According to B2GP-PLYP-D3(BJ)//ωB97X-D3(BJ), gaseous CoS2⁺ (quintet, rearranged, cation of: cobalt disulfide) (remark: the triplet is spin-contaminated, so the true gap may differ much; a ground state's spin is unsure) has an E_el(S = 1) − E_el(S = 2) of 0.12 eV.

According to PBE0-D3(BJ)//ωB97X-D3(BJ), gaseous MoCl(CO)⁻ (quintet, anion of: carbonylchloromolybdenum) (remark: the triplet is spin-contaminated, so the true gap may differ much) has an E_el(S = 1) − E_el(S = 2) of 0.57 eV.

At the ωB97M-V//ωB97X-D3(BJ) level, gaseous Mo(OH)2 (name: dihydroxomolybdenum) shows an E_el(S = 1) − E_el(S = 2) of 0.27 eV.

According to ωB97M-V//ωB97X-D3(BJ), gaseous MoF3⁻ (quintet, anion of: molybdenum trifluoride) (remark: a ground state's spin is unsure) has an E_el(S = 1) − E_el(S = 2) of 0.05 eV.

According to PBE0-D3(BJ)//ωB97X-D3(BJ), gaseous CoClBr⁺ (quintet, cation of: bromochlorocobalt) (remark: the triplet is spin-contaminated, so the true gap may differ much) has an E_el(S = 1) − E_el(S = 2) of 0.55 eV.

According to B2GP-PLYP-D3(BJ)//ωB97X-D3(BJ), gaseous Ru(dmae)⁻ (quintet, anion of: (2-dimethylaminoethoxo)ruthenium) has an E_el(S = 1) − E_el(S = 2) of 0.41 eV.

According to ωB97M-V//ωB97X-D3(BJ), gaseous RuH⁺ (quintet, cation of: ruthenium monohydride) (remark: a ground state's spin is unsure) has an E_el(S = 1) − E_el(S = 2) of -0.20 eV.

At the r2SCAN-D4//ωB97X-D3(BJ) level, gaseous MoSCl⁻ (quintet, anion of: chlorosulfidomolybdenum) shows an E_el(S = 1) − E_el(S = 2) of 0.67 eV.

According to r2SCAN-D4//ωB97X-D3(BJ), gaseous IrO⁺ (quintet, cation of: iridium monoxide) (remark: the triplet is spin-contaminated, so the true gap may differ much) has an E_el(S = 1) − E_el(S = 2) of 0.39 eV.

At the PBE0-D3(BJ)//ωB97X-D3(BJ) level, gaseous MoSF⁻ (quintet, anion of: fluorosulfidomolybdenum) (remark: a ground state's spin is unsure) shows an E_el(S = 1) − E_el(S = 2) of 0.38 eV.

At the B2GP-PLYP-D3(BJ)//ωB97X-D3(BJ) level, gaseous V(NH2)2⁻ (quintet, anion of: diamidovanadium) (remark: the triplet is spin-contaminated, so the true gap may differ much; a ground state's spin is unsure; the ion may have a lower form) shows an E_el(S = 1) − E_el(S = 2) of 0.08 eV.

According to B2GP-PLYP-D3(BJ)//ωB97X-D3(BJ), gaseous CoCl2(py)⁺ (quintet, cation of: dichloro(pyridine)cobalt) (remark: the triplet is spin-contaminated, so the true gap may differ much) has an E_el(S = 1) − E_el(S = 2) of 0.63 eV.

According to ωB97M-V//ωB97X-D3(BJ), gaseous MoMe3⁻ (quintet, anion of: trimethylmolybdenum) (remark: the triplet is spin-contaminated, so the true gap may differ much; a ground state's spin is unsure) has an E_el(S = 1) − E_el(S = 2) of 0.12 eV.

At the B2GP-PLYP-D3(BJ)//ωB97X-D3(BJ) level, gaseous Mo(acac)⁻ (quintet, anion of: (acetylacetonato)molybdenum) (remark: the triplet is spin-contaminated, so the true gap may differ much; a ground state's spin is unsure) shows an E_el(S = 1) − E_el(S = 2) of 0.11 eV.

At the B2GP-PLYP-D3(BJ)//ωB97X-D3(BJ) level, gaseous RhCl2⁺ (quintet, cation of: rhodium dichloride) (remark: a ground state's spin is unsure) shows an E_el(S = 1) − E_el(S = 2) of 0.13 eV.

At the B2GP-PLYP-D3(BJ)//ωB97X-D3(BJ) level, gaseous CoCl2(PH3)⁺ (quintet, cation of: dichloro(phosphine)cobalt) (remark: a ground state's spin is unsure) shows an E_el(S = 1) − E_el(S = 2) of 0.17 eV.

According to ωB97M-V//ωB97X-D3(BJ), gaseous RuOF⁻ (quintet, anion of: fluorooxoruthenium) (remark: a ground state's spin is unsure) has an E_el(S = 1) − E_el(S = 2) of 0.06 eV.

At the ωB97M-V//ωB97X-D3(BJ) level, gaseous FeH2(CO) (name: carbonyldihydridoiron) (remark: a ground state's spin is unsure) shows an E_el(S = 1) − E_el(S = 2) of 0.22 eV.

According to PBE0-D3(BJ)//ωB97X-D3(BJ), gaseous ReCl3 (name: rhenium trichloride) has an E_el(S = 1) − E_el(S = 2) of 0.28 eV.

At the B2GP-PLYP-D3(BJ)//ωB97X-D3(BJ) level, gaseous WH2F⁻ (quintet, anion of: fluorodihydridotungsten) shows an E_el(S = 1) − E_el(S = 2) of 0.25 eV.

At the ωB97M-V//ωB97X-D3(BJ) level, gaseous CoO⁻ (quintet, anion of: cobalt monoxide) (remark: the triplet is spin-contaminated, so the true gap may differ much; a ground state's spin is unsure) shows an E_el(S = 1) − E_el(S = 2) of 0.14 eV.

According to PBE0-D3(BJ)//ωB97X-D3(BJ), gaseous ReH4⁻ (quintet, anion of: rhenium tetrahydride) has an E_el(S = 1) − E_el(S = 2) of 0.21 eV and a relative electronic energy of the singlet (quintet = 0) of 0.25 eV.

At the PBE0-D3(BJ)//ωB97X-D3(BJ) level, gaseous CoI2⁺ (quintet, cation of: cobalt diiodide) (remark: the triplet is spin-contaminated, so the true gap may differ much; a ground state's spin is unsure) shows an E_el(S = 1) − E_el(S = 2) of 0.12 eV.

At the ωB97M-V//ωB97X-D3(BJ) level, gaseous RuOCl⁻ (quintet, anion of: chlorooxoruthenium) shows an E_el(S = 1) − E_el(S = 2) of 0.24 eV.